Computed values

Ba2ZrSnO6 (space group P4/mmm, no. 123) by DFT-LDA -> density ρ 6.849 g/cm^3, mean nearest-neighbour distance 2.229 Å, cell parameter a 5.825 Å, lattice parameter c 4.149 Å, average distance from Ba to its 4 nearest neighbors 2.912 Å
TaW2ZrSe8 (space group Pmm2, no. 25) by r²SCAN+D3(BJ) -> density ρ 7.996 g/cm^3, mean nearest-neighbour distance 2.562 Å, cell parameter a 3.416 Å, unit cell dimension b 12.95 Å, lattice parameter c 5.971 Å, average distance from Se to its 3 nearest neighbors 2.589 Å
Be2AlGa3O8 (space group Pm) by GGA-PBE -> density ρ 3.988 g/cm^3, mean nearest-neighbour distance 1.738 Å, cell parameter a 7.760 Å, unit cell dimension b 3.017 Å, lattice parameter c 7.785 Å, conventional unit cell angle β 119.2 degrees
Si3C5 (space group P-43m, no. 215) by GGA-PBEsol -> density ρ 3.280 g/cm^3, mean nearest-neighbour distance 1.734 Å, cell parameter a 4.181 Å, average distance from Si to its 4 nearest neighbors 1.869 Å, average distance from C to its 4 nearest neighbors 1.782 Å
SiGeO4 (space group Pnc2) by r2SCAN meta-GGA -> density ρ 5.425 g/cm^3, mean nearest-neighbour distance 1.780 Å, cell parameter a 4.639 Å, unit cell dimension b 4.196 Å, lattice parameter c 5.181 Å, average distance from Ge to its 6 nearest neighbors 1.880 Å
Cs4Pb4BrCl11 (space group Pm) by GGA-PBEsol -> density ρ 4.647 g/cm^3, mean nearest-neighbour distance 2.946 Å, cell parameter a 9.190 Å, unit cell dimension b 4.426 Å, lattice parameter c 16.08 Å, conventional unit cell angle β 90.13 degrees
TaNbW2Te8 (space group Pm) by GGA-PBEsol -> density ρ 9.196 g/cm^3, mean nearest-neighbour distance 2.747 Å, cell parameter a 6.451 Å, unit cell dimension b 3.493 Å, lattice parameter c 13.32 Å, conventional unit cell angle β 90.10 degrees
AlGa2BNP3 (space group Pm, no. 6) by GGA-PBEsol -> density ρ 3.800 g/cm^3, mean nearest-neighbour distance 1.967 Å, cell parameter a 6.144 Å, unit cell dimension b 3.479 Å, lattice parameter c 6.173 Å, conventional unit cell angle β 109.8 degrees
AlGa3O6 (space group Cm, no. 8) by GGA-PBEsol -> density ρ 5.389 g/cm^3, mean nearest-neighbour distance 1.857 Å, cell parameter a 12.15 Å, unit cell dimension b 3.006 Å, lattice parameter c 5.775 Å, conventional unit cell angle β 104.0 degrees
CdHgTe2 (space group P-4m2, no. 115) by GGA-PBEsol -> density ρ 6.895 g/cm^3, mean nearest-neighbour distance 2.807 Å, average distance from Cd to its 4 nearest neighbors 2.803 Å, average distance from Hg to its 4 nearest neighbors 2.819 Å
TiSi3O8 (space group Immm) by r2SCAN meta-GGA -> density ρ 4.252 g/cm^3, mean nearest-neighbour distance 1.784 Å, cell parameter a 5.516 Å, unit cell dimension b 6.011 Å, lattice parameter c 6.128 Å, average distance from Ti to its 6 nearest neighbors 1.917 Å
Al4In2P2As3Sb (space group Cm, no. 8) by r2SCAN meta-GGA -> density ρ 4.170 g/cm^3, mean nearest-neighbour distance 2.452 Å, cell parameter a 17.98 Å, unit cell dimension b 4.122 Å, lattice parameter c 8.232 Å, conventional unit cell angle β 103.1 degrees